First-principles data

We ran r²SCAN+rVV10//rev-vdW-DF2 on scission of surface-bound Mo(CO)₂ into surface-bound Mo(CO) and CO on Mo(110) predosed with C to 11.6 atoms/nm² (supercell area of 1.12 nm²) (remark: the same calculation in rev-vdW-DF2 missed its lab check on clean surfaces' barriers; the layer has a lower arrangement that the search missed; the surface itself rearranges; counts from the reactant's rearranged layer; the search may have missed a lower arrangement of the layer; may include a further rebuilding of the surface; the clean surface's value is doubtful) and found that its coverage-induced shift of the transition-state energy from its clean-surface value, both relative to the gas phase is 0.30 eV.

We ran RPBE//rev-vdW-DF2 on the reaction Ir(CH2CHCHCH2)(Cp)* → Ir(CH2CHCHCH2)* + (Cp)* on Ir(111) precovered with 7.4 O per nm² (supercell area of 1.61 nm²) (remark: DFT didn't follow the whole path; the clean surface's value is doubtful; it binds differently on the clean surface) and found that its coverage-induced shift of the transition-state energy from its clean-surface value, both relative to the gas phase is 0.40 eV.

When the surface reaction CH₃CH(CH₃)OH* → CH₃C(CH₃)OH* + H* over Rh(111) at a Me-amd coverage of 2.5 per nm² (1.57 nm² cell, Me-amd: N,N'-dimethylacetamidinate) is calculated with RPBE//rev-vdW-DF2 (remark: it binds differently on the clean surface; the clean surface's cell may differ in width), the coverage-induced shift of the transition-state energy from its clean-surface value, both relative to the gas phase is 1.03 eV.